DFT results

With HSE06 hybrid DFT, we obtain for SrAu2Se2 (space group I41/amd) a calculated minimum vertical gap between the valence and conduction bands of 2.50 eV.
Calculations on ordered ZnSn0.5Si0.5P2 (space group I-4) with HSE06 hybrid DFT yield a calculated minimum vertical gap between the valence and conduction bands of 2.17 eV.